Calculations on CsIBr2 (R-3m, rhombohedral) with hybrid DFT (HSE06) yield a computed smallest direct band-gap energy Eg,dir of 3.04 eV.
Calculations on Zr2H2O3 (R-3m) with perturbation theory for the Raman spectrum (r2SCAN, on vdW-DF3-opt2's modes) yield a Raman scattering efficiency of the strongest peak in the 700–1400 cm⁻¹ range of 379.7 10⁻⁹ per cm and steradian, a Raman peak area ratio A(strongest, 700–1400 cm⁻¹)/A(total above 50 cm⁻¹) for non-LO modes of 24 % and a Raman efficiency summed over all non-longitudinal modes between 700 and 1400 cm⁻¹ of 660.1 10⁻⁹ per cm and steradian.
Calculations on Pd3S8 (R-3, rhombohedral) with DFT (r2SCAN) yield a magnetic moment of 0.0 Bohr magnetons per atom.
With r2SCAN+rVV10, we obtain for Li8CuN3 (P6/mmm) an electron effective mass of 0.29 m₀.
With DFT (r2SCAN), we obtain for Pd3Hg2 (I4/mmm, tetragonal) a phonon-limited resistivity at 300 K along the most conductive direction (r2SCAN) of 3.01 micro-ohm cm, a ratio of the largest to the smallest principal resistivity calculated with r2SCAN of 1.23, a resistivity due to phonon scattering at 77 K, calculated with Ziman's formula of 0.68 micro-ohm cm, a r2SCAN phonon-limited TCR at 300 K of 0.347 % per K, an electron transport lifetime τtr at 300 K (Drude model, r2SCAN) of 36.0 fs and a r2SCAN plasma frequency of 6.29 eV.
With hybrid DFT (HSE06), we obtain for TiO(SO4) (P212121) a computed smallest direct band-gap energy Eg,dir of 4.34 eV.
Calculations on TlF-I (P4/nmm, tetragonal) with DFT (r2SCAN) yield a r2SCAN electronic dielectric constant of 4.09.
With hybrid DFT (HSE06), we obtain for KBi2ScO6 (R3, rhombohedral) a computed Eg of 3.0 eV.
With PBEsol with the coupling to phonons, we obtain for Nb2ReRu (Fm-3m, cubic) a γ of 14.51 mJ/(mol K²).
With r2SCAN+rVV10, we obtain for Sc6Nb2C5 (R-3m, rhombohedral) a largest principal plasma frequency of 3.93 eV and a largest minus smallest principal plasma frequency of 3.30 eV.
With r2SCAN+rVV10, we obtain for cubic RbBH4 (F-43m, cubic) a density of 2.06 g/cm³, a decomposition energy (negative if stable) of -123 meV per atom and a cohesive energy Ec of 3.20 eV per atom. In experiments on RbBH4 (cubic, Fm-3m), the density is 1.92 g/cm³.
With DFT (r2SCAN), we obtain for LiRhS2 (R-3m, rhombohedral) an E_form of -0.9 eV per atom.
With HSE06 with spin-orbit coupling, we obtain for Rb2Po2O5 (Imm2, orthorhombic) a fraction of the CBM spin texture along a single axis (HSE06) of 96 %, a spin splitting at the bottom of the conduction band with the HSE06 hybrid functional of 272 meV, an Eg (HSE06+SOC) of 1.02 eV, a uniaxial share of the spin texture around the valence band maximum, calculated with HSE06 of 59 %, a valence-band-edge spin splitting calculated with HSE06 of 555 meV and a Rashba parameter at the conduction band minimum (HSE06) of 2.48 eV Å.
Calculations on K3Ba3AsP2 (Cmcm) with r2SCAN, of the electrons alone, at long wavelengths yield an optical birefringence of 0.023 and a refractive index of 2.634.
Calculations on In3AsSe2S (R3m) with HSE06 with spin-orbit coupling yield a computed Eg of 0.9 eV.
Calculations on SrCu2Ge2 (I4/mmm) with DFT-PBEsol yield an electrical resistivity of a square nanowire 8 nm wide at 300 K of 17.3 micro-ohm cm.
With r2SCAN, from the Fermi surface, we obtain for ScCoSn (Pnma, orthorhombic) a direction-averaged plasma frequency of 3.93 eV.
With r2SCAN+rVV10, we obtain for NaLiBeI4 (I-4, tetragonal) a computed Eg of 4.8 eV.
With an optimally tuned hybrid (PBE-based, with a spin-orbit correction), we obtain for AuPH2 (P4_222, tetragonal) a computed energy difference ΔEg between the smallest direct and fundamental band gaps using the optimally tuned (OT) hybrid of 0.00 eV.
With DFT (r2SCAN), we obtain for Nb3SbS6 (P6_3/mcm, hexagonal) an E_form of -1.1 eV per atom.
Calculations on Ba2Mg(BO3)2 (R-3m, rhombohedral) (temperature: 300) with DFT (r2SCAN) yield a r2SCAN Boltzmann-transport lattice thermal conductivity κl along the best-conducting direction at 300 K of 3.73 W/mK, a lattice contribution to the thermal conductivity at 300 K (directional average, single isotope per element, r2SCAN + BTE) of 3.26 W/mK, a relative weight of four-phonon processes in the scattering of heat-conducting phonons at 300 K (r2SCAN Boltzmann transport) of 19 % and a phonon mean free path at 50% cumulative lattice thermal conductivity at 300 K (BTE, r2SCAN) of 9.0 nm.
With r2SCAN+rVV10, we obtain for Zr2CCl2 (P-3m1, trigonal) a magnetic moment of 0.0 Bohr magnetons per atom.
Calculations on LiBiSe2 (R-3m, rhombohedral) (gap: HSE06, wavelength: 589, thickness: 500) with r2SCAN with independent particles and HSE06's gap, where absorption reaches 1 per μm yield an absorption onset (α = 1 μm⁻¹) of 2.02 eV.
With Boltzmann equation in r2SCAN, we obtain for PrDyO2Te (P4/nmm) (temperature: 300) an isotropic average of the lattice thermal conductivity tensor at 300 K (Boltzmann transport, r2SCAN meta-GGA) of 4.90 W/mK, a lattice thermal conductivity along the least conductive direction at 300 K (r2SCAN) of 1.69 W/mK, a lattice thermal conductivity anisotropy κ_max/κ_min at 300 K (r2SCAN) of 3.8, an average frequency-normalised phonon broadening at 300 K at the r2SCAN level of 1.9 % and a r2SCAN BTE coherent share of κ_lat at 300 K of 3 %.